Simulation summary

r²SCAN run on (11-20)-oriented magnesium peroxide surface (R-3m), 7.9 Å film (remark: doubtful: it includes the strain energy of another functional's geometry) finished: surface energy = 1.64 J/m2
MS2 run on Ga6P5As (Pmm2), neutral P vacancy (site 1 of 3), 24-atom cell, from the pure elements (remark: doubtful: it includes the strain energy of another functional's geometry) finished: E_f = 3.60 eV
PBEsol run on Ge2ScTaTe2 (P4mm), Ga atom occupying a Ge lattice site, 1 in 8 finished: lattice parameter along the a axis = 3.794 angstrom, c lattice constant = 8.398 angstrom, average distance from the dopant site to its 8 nearest neighbors = 2.750 angstrom, change in average atomic volume = -0.348 %
LDA run on silicon nitride, slab cut parallel to the (0001) plane, about 7 Å thick, with P for the outermost N finished: ionization potential (IP) = 6.11 eV
LDA run on sodium yttrium sulfide (R-3m), neutral Y-site vacancy, 28-atom cell, from the pure elements (remark: doubtful: it includes the strain energy of another functional's geometry) finished: E_f = 10.31 eV
HSEsol run on HfZrSeS3O2, sheet (remark: doubtful) finished: ionization potential (IP) = 5.89 eV
LDA run on (010)-oriented CGeSi2 surface (Cm), 5.2 Å film finished: theoretical electronic band gap = 0.00 eV
PET-OMAD-S (machine-learned potential) run on C2TaZr (R-3m) finished: atomic volume = 11.7 A^3/atom
r²SCAN run on manganese antimonide (P63/mmc) finished: magnetization M = 1.67 μB per atom [measured: saturation moment per atom = 1.75 μB (NiAs type, extrapolated to 0 K)]
PBEsol run on AuGe8Pt (C222) finished: atomic volume = 18.1 A^3/atom
PBEsol run on Mo2CuNiAl8 (P4/mmm) finished: bulk elastic modulus = 114 GPa
LDA run on rutile germanium oxide (P42/mnm), neutral interstitial F, 24-atom cell, Ge-rich (remark: doubtful: it includes the strain energy of another functional's geometry) finished: E_f = 2.38 eV
PET-OMAD-S (machine-learned potential) run on AsB4Sb3 (P-43m) finished: Hill shear modulus = 74.49 GPa, aggregate Young's modulus Y (VRH) = 181.2 GPa, enthalpy of mixing ΔH_mix from the F-43m end members BSb and BAs = 36.34 meV/atom, Poisson's ratio (Voigt–Reuss–Hill average) = 0.216, Vickers hardness HV from an empirical formula = 11.25 GPa, longitudinal sound speed in the polycrystalline material = 5.851 km/s
PBEsol run on HfO8SnZr2 (P-1) finished: average distance between Sn and its 6 nearest neighbours = 2.074 angstrom
PBE run on PtTe (R-3m), (10-11) surface, 13.5 Å film finished: work function φ = 4.65 eV
PW91 run on Ag4Na4SSe2Te (I4mm) (remark: doubtful: the gap is so narrow that the bands may be inverted) finished: electron band mass = 0.07 mₑ
PBEsol run on (110)-oriented B2 cobalt aluminide surface (Pm-3m), 5.9 Å film finished: density of states N(E) averaged over approximately EF ± 0.2 eV = 0.840 states/eV per atom
PBEsol run on In4Ga4As4BiSb3 (R3m) (remark: doubtful) finished: elastic constant C44 = 22.85 GPa, Poisson's ratio (Voigt–Reuss–Hill average) = 0.351, longitudinal sound speed in the polycrystalline material = 3.590 km/s, transverse sound velocity vt of the polycrystalline aggregate = 1.719 km/s, θD from the mean sound velocity = 187.9 K
PBE run on (110)-oriented zinc-blende cadmium(II) oxide surface, 5.4 Å film (remark: doubtful: it includes the strain energy of another functional's geometry) finished: surface energy = 0.75 J/m2 [measured: CdO (Fm-3m): mean surface energy = 0.5 J/m² (rough surface enthalpy from heat of dissolution of powder, heat of solution calorimetry)]
PBEsol run on MoS3Se3W2, Cl atom occupying a S lattice site (site 2 of 3) in a sheet, 1 in 9 (remark: doubtful) finished: E_vac − E_CBM = 3.83 eV
LDA run on orthorhombic NiGe (Pnma), (001) surface, 8.8 Å film (remark: doubtful: it includes the strain energy of another functional's geometry) finished: surface energy = 1.87 J/m2
PBEsol run on Ti4Si3Ge (P2/m), Ta substituting for Ti (site 1 of 2), 12.5% Ta finished: lattice parameter along the a axis = 4.331 angstrom, unit-cell edge length b = 3.594 angstrom, c lattice constant = 7.549 angstrom, average distance from the dopant site to its 12 nearest neighbors = 2.791 angstrom, change in average atomic volume = 0.775 %
PBE run on NiPS (P213), Se atom occupying a S lattice site, 1 in 8 finished: density of states N(E) averaged over approximately EF ± 0.4 eV = 0.517 states/eV per atom
MACE-MPA-0 (machine-learned potential) run on (010)-oriented Cu5Ni surface (Cmmm), 21.2 Å film finished: surface energy = 1.41 J/m2